Rh2Si in Pnma, #62
functional: PBEsol + defect scattering theory
remark: not checked against measurements
residual resistivity per at.% excess Rh in the dilute limit, with Rh_Si antisite defects: 55.0 uOhm cm

RhSi in P2_13, #198
functional: RPBE + defect scattering theory
remark: not checked against measurements; only the initial slope, as a whole at.% may add far less; may not be converged with the cell's size
residual resistivity per at.% excess Rh in the dilute limit, with Si vacancies as the compensating defect: 1020 uOhm cm